HfZr2TiS8 (space group P2), sheet, 2 layers by mBEEF -> ionization potential 6.87 eV
B5P2AsSb2 (space group C2), (100) surface, 11.5 Å film by SCAN -> ionization potential 4.95 eV
ZnWO4 (space group P21/c), (010) surface, 11.7 Å film by PBEsol -> ionization potential 7.44 eV
(001)-oriented alpha-cristobalite SiO$_{2}$ surface, 7.0 Å slab by r2SCAN -> ionization potential 8.35 eV [lab value: SiO2 (amorphous): ionisation energy = 9.4 eV]